DFT results

PBEsol gives neutral antisite As on the Sb sublattice (As_{Sb}) (site 3 of 5) in rhombohedral In2Al6As3Sb5 [R3m] (supercell of 48 atoms) an average outward movement of the atoms coordinating the defect site of -0.143 angstrom and a largest atomic shift in the host crystal of 0.149 angstrom.
HSE03 gives the (10-10) surface of IrNi5 [P-62m] (3.8 Å film) (remark: doubtful) a work function Φ of 4.33 eV.
vdW-DF2 predicts that the (10-11) face of trigonal YAlSi2 [P-3m1] (13.5 Å thick) (remark: doubtful: it includes the strain energy of another functional's geometry) has a γ_surf of 1.03 J m⁻².
HSE06 gives rhombohedral La2ZnCrO6 [R-3] (remark: doubtful) a calculated widest DOS gap near the Fermi level EF of 2.507 eV.
r2SCAN gives In substituting for Ge in GeSi7 [Pmn21] (1 in 4) (remark: doubtful) a substitution energy of 1.26 eV.
PBEsol gives a Co substitutional on In (Co_{In}) in rhombohedral AgInSe2 (silver indium diselenide) [R-3m] (1-in-7 replacement) a substitution energy of 0.88 eV.
LDA predicts that rhombohedral ordered ScTe0.5Se0.5 [R-3m] has a density of states within about 0.4 eV of the Fermi energy of 0.598 states/eV per atom.
HSE06 predicts that neutral antisite Mg on the In sublattice (Mg_{In}) (3-fold site) in monoclinic Mg2La3In4 [C2/m] (36-atom supercell, referenced to the pure elements) (remark: doubtful: it includes the strain energy of another functional's geometry) has a formation enthalpy of 1.04 eV.
HSE06 predicts that W substituting for Sr (site 1 of 2) in LiSr3Ru2O9 [P-3] (1 in 9) has a density of states within about 0.4 eV of the Fermi energy of 0.236 states/eV per atom.
SOGGA predicts that the (001) surface of Ru4Ni [Immm] (13.1 Å film) has a work function Φ of 4.50 eV.
PBEsol predicts that a S substitutional on P (S_{P}) (next to 1 Al and 3 Ga) in monoclinic Ga7AlN6P2 [Cm] (1-in-4 replacement) has a substitution energy of -0.20 eV.
AM05 predicts that a neutral Te-site vacancy (V_{Te}) (site 2 of 7) in monoclinic Cd2Hg3Zn2Te7 [Cm] (42-atom supercell, referenced to the pure elements) (remark: doubtful: it includes the strain energy of another functional's geometry) has a formation enthalpy of 2.41 eV.
HSE06 predicts that a neutral Si-site vacancy (V_{Si}) (site 1 of 4) in monoclinic SnSi2 [P2/m] (supercell of 24 atoms) has a calculated HOMO-LUMO gap of 0.000 eV.
PBEsol predicts that the (0001) face of trigonal Pt7Pd2 [P-31m] (6.8 Å thick) has a density of states within about 0.2 eV of the Fermi energy of 2.408 states/eV per atom.
r2SCAN gives a Zn substitutional on Ca (Zn_{Ca}) in monoclinic CaAl2O4 (calcium monoaluminate) [P2_1/m] (1-in-4 replacement) (remark: doubtful: it includes the strain energy of another functional's geometry) a substitution energy of 4.62 eV.
rVV10 gives orthorhombic PuSb2 (plutonium diantimonide) [Cmce] a density of states within about 0.4 eV of the Fermi energy of 2.053 states/eV per atom, a spin polarisation of the electronic states near the Fermi level of 78.48 % and a highest spin magnetic moment among all atomic sites of 4.864 μB.
optB88-vdW gives a Na substitutional on Mg (Na_{Mg}) in orthorhombic Mg2GaSbN4 [Pmn2_1] (1-in-8 replacement) a calculated widest DOS gap near the Fermi level EF of 1.157 eV and a calculated HOMO-LUMO gap of 0.035 eV.
r²SCAN+rVV10 predicts that a C substitutional on N (C_{N}) in tetragonal KTaN2 [I-42d] (1-in-16 replacement) has a substitution energy of 4.06 eV.
PET-OMAD-S (machine-learned potential) gives a Cd substitutional on Ga (Cd_{Ga}) (11-fold site) in monoclinic CoGa2 [P2_1/m] (1-in-24 replacement) a substitution energy of 0.85 eV.
PBEsol predicts that an In substitutional on Ti (In_{Ti}) (7-fold site) in monoclinic Ti3B4 [C2/m] (1-in-15 replacement) has a density of states within about 0.4 eV of the Fermi energy of 0.367 states/eV per atom.
AM05 gives the (100) surface of Co2Ni3Al2 [C2/m] (11.2 Å film) (remark: doubtful: it includes the strain energy of another functional's geometry) a γ_surf of 2.77 J m⁻².
PBEsol gives tetragonal Zr3Ag5 [P4/mmm] an elastic constant C33 of 124.5 GPa, an elastic constant C44 of 69.40 GPa, a Poisson's ratio (Hill) of 0.349, a longitudinal sound velocity vl (polycrystalline) of 4.240 km/s, a polycrystalline shear wave velocity of 2.041 km/s and a θD from elastic constants of 257.2 K.
HSE06 predicts that a Na substitutional on Mg (Na_{Mg}) (site 1 of 2) in trigonal Mg2SiO4 (dimagnesium silicate) [P-3m1] (1-in-12 replacement) has a calculated widest DOS gap near the Fermi level EF of 6.228 eV, a calculated HOMO-LUMO gap of 0.057 eV, a net magnetic moment of the simulation cell (spin only) of 1 μB and a highest spin magnetic moment among all atomic sites of 0.063 μB. In experiments on undoped Mg2SiO4 (forsterite, Pnma), the band gap is 8.7 eV (300 K, normal-incidence specular reflectance).
WC gives the (100) face of orthorhombic Pd2In [Pnma] (5.6 Å thick) a calculated electronic band gap of 0.00 eV.
r2SCAN gives a neutral Cu-site vacancy (V_{Cu}) (next to 12 Cu) in cubic Cu7Zn [Fm-3m] (supercell of 32 atoms) a density of states within about 0.4 eV of the Fermi energy of 0.295 states/eV per atom.
r2SCAN predicts that the (11-20) face of rhombohedral MgSc2Se [R-3m] (9.0 Å thick) has a γ_surf of 0.99 J m⁻².
HISS predicts that a neutral Ir-site vacancy (V_{Ir}) (site 3 of 3) in triclinic Ti4Ir3 [P-1] (supercell of 28 atoms) has a density of states within about 0.4 eV of the Fermi energy of 0.403 states/eV per atom.
HSE06 gives the (110) face of tetragonal Zr2TaRh [P4/mmm] (7.0 Å thick) (remark: doubtful: it includes the strain energy of another functional's geometry) a γ_surf of 2.07 J m⁻².
HSE06 predicts that hexagonal SnO2 (stannic oxide) [P6_222] has a calculated electronic band gap of 3.78 eV. Measurements on SnO2 (rutile, P42/mnm) find a band gap of 3.5 eV.
r2SCAN gives the (010) face of orthorhombic V5Co [Cmmm] (6.1 Å thick) a calculated electronic band gap of 0.00 eV.
MGGAC predicts that the (11-20) face of trigonal CdZn3S2Te2 [P3m1] (4.1 Å thick) has an electron affinity χ of 2.92 eV.
r2SCAN gives neutral antisite La on the Ga sublattice (La_{Ga}) (site 1 of 4) in tetragonal La2Au3Ga5 [P-4m2] (supercell of 30 atoms) an average outward movement of the atoms coordinating the defect site of 0.118 angstrom and a largest atomic shift in the host crystal of 0.264 angstrom.